cubic Fe4Co3Ni (Im-3m) was studied in DFT-PBE, where its formation energy per atom equals -0.02 eV per atom.
tetragonal Y8O8STe3 (P4/mmm) (under 8 GPa pressure) was studied in rSCAN, where its calculated band gap E_g equals 1.53 eV.
orthorhombic ordered Sn0.5Ge0.5Se (Pmn21) ((010)-plane biaxial strain: +1.6%) was studied in SCAN, where its m_e* equals 0.30 m0.
Within HSE06@PBE, Sn2SSe (Amm2) is found to have a calculated band gap E_g of 0.86 eV.
orthorhombic ordered AlP0.25As0.75 (Amm2) was studied in GFN1-xTB (tight binding), where its frequency of the lowest Γ-point optical mode (negative values denote imaginary frequencies) equals 47.89 cm⁻¹.
Ba3AlAs3 (Cmce) was studied in DFT-PBE, where its orientationally averaged effective hole mass (harmonic average) equals 0.799 m0.
trigonal Sb3GaAs4 (P3m1) was studied in optB88-vdW, where its calculated band gap E_g equals 0.00 eV.
monoclinic ordered NiSi0.25Ge0.75 (Pm) (+2.4% equibiaxial strain in (010), other strain components zero) was studied in CHGNet 0.3.0 (machine-learned potential), where its E(ε) − E(0) equals 10.93 meV/atom and its mean in-plane stress σ_∥ (positive = tensile) equals 5.026 GPa.
Within PET-OMat-S+D3(BJ) (machine-learned potential), orthorhombic InGa2Sb3 (C222) is found to have a Θ_D (elastic) of 217.1 K.
VReS4 (P-3m1) was studied in DFT (LDA) (remark: doubtful: it includes the strain energy of another functional's geometry), where its formation energy per atom equals -0.78 eV per atom.
Within RPBE, TaRu3N4 (P-3m1) is found to have a calculated band gap E_g of 0.00 eV.
hexagonal ordered Si0.5Ge0.5 (P63/mmc) was studied in DFT-PBE, where its DOS within ~0.2 eV of E_F equals 0.365 states/eV per atom.
trigonal ordered Mo0.75W0.25S1.25Se0.75 (P3m1) was studied in PBE+D3(BJ), where its calculated lowest direct band-gap energy E_dir equals 0.779 eV.
Within DFT-PBEsol, B2 AuCd is found to have a bulk modulus of 116 GPa.
Within DFT-r2SCAN, an atomically thin sheet of ZrSn3S8 is found to have an orientationally averaged effective hole mass (harmonic average) of 0.393 m0.
Within MACE-MPA-0 (machine-learned potential), orthorhombic yttrium niobate (Cmmm) is found to have a G_Hill of 68.53 GPa, a VRH-averaged elastic modulus E of 180.0 GPa, a Poisson's ratio (Hill) of 0.313, a longitudinal wave speed c_L in a polycrystal of 7.143 km s⁻¹, a transverse sound velocity v_t of the polycrystalline aggregate of 3.724 km s⁻¹ and a Θ_D (elastic) of 517.6 K.